Computed values

compound  symmetry  theory  reflectance at 450 nm [%]  reflectance at 550 nm [%]  reflectance at 633 nm [%]  reflectance at 650 nm [%]
orthorhombic BaSr2Au4  Immm, no. 71  r²SCAN  43  46  45  46